{"formula": "Li2BaSiO4", "sg": "I-42m", "xc": "GW (G0W0@HSE06)", "calculated min. direct gap [eV]": 7.579, "median optical transition energy E_med [eV]": 13.90}
{"formula": "PtSnTiSe6", "sg": "P312, no. 149", "xc": "B3LYP", "calculated energy gap [eV]": 1.21}
{"formula": "Pt2Ge2TeSe", "sg": "P21, no. 4", "case": "ε_[010] = +1%, uniaxial", "xc": "r2SCAN meta-GGA", "calculated energy gap [eV]": 0.23}
{"formula": "CuCaSrO2F2", "sg": "Cmcm, no. 63", "xc": "SevenNet-0 (machine-learned potential)", "ΔHf [eV/atom]": -2.66}
{"formula": "GaNi2Ti", "sg": "P4/mmm, no. 123", "case": "ε_biax = -1.6% in the (001) plane", "xc": "r2SCAN meta-GGA", "unit-cell edge length a [Å]": 2.974, "unit-cell parameter c [Å]": 5.688, "ρ [g/cc]": 7.758, "avg. NN distance rNN [Å]": 2.533, "minimum first-shell distance around Ni [Å]": 2.528, "maximum distance from Ni to its first-shell neighbors [Å]": 2.974}
{"formula": "Pb3Mg3Se5Te", "sg": "P3m1, no. 156", "xc": "HSE06 hybrid DFT", "calculated energy gap [eV]": 1.45}
{"formula": "cinnabar-type mercury telluride", "xc": "DFT (PBEsol)", "median optical transition energy E_med [eV]": 2.194}
{"formula": "InGa2PAs2", "sg": "P3m1, no. 156", "case": "ε_biax = +1.5% in the (0001) plane", "xc": "HSE06 hybrid DFT", "relative change in the (0001) interplanar spacing [%]": -0.704}
{"formula": "Sr2LiAgIn4Pb2", "sg": "Amm2", "xc": "r2SCAN+SOC", "density of states within about 0.2 eV of the Fermi energy [states/eV per atom]": 0.179}
{"formula": "Ba4Hf3S10", "sg": "I4/mmm", "xc": "r2SCAN meta-GGA", "calculated min. direct gap [eV]": 1.372}
{"formula": "Au2CaSiSe4", "sg": "I222, no. 23", "xc": "MACE-MPA-0 (machine-learned potential)", "remark": "without LO-TO splitting", "highest Γ-point phonon frequency [cm⁻¹]": 377}
{"formula": "CdClI", "sg": "C2/m", "xc": "HSE06 hybrid DFT", "calculated min. direct gap [eV]": 3.574}
{"formula": "NbCo4Ti5", "sg": "P4/mmm", "xc": "PET-OMat-S (machine-learned potential)", "remark": "without LO-TO splitting", "highest Γ-point phonon frequency [cm⁻¹]": 310}
{"formula": "Mo2Zr2C3", "sg": "R-3m, no. 166", "xc": "DFT (PBEsol)", "density of states within about 0.2 eV of the Fermi energy [states/eV per atom]": 0.422}
{"formula": "Fe2Ni3Pd4", "sg": "C2/m", "xc": "HISS", "net magnetic moment μ [μB per atom]": 1.16}
{"formula": "silver tetracyanoborate", "sg": "P-43m, no. 215", "case": "ε_biax = -1.6% in the (001) plane", "xc": "DFT-LDA", "calculated min. direct gap [eV]": 4.346}